Computed values

[r²SCAN50] ordered Cd₀.₂Hg₀.₆Zn₀.₂S in R3m, at a pressure of 2 GPa: volume = 23.3 Å³/atom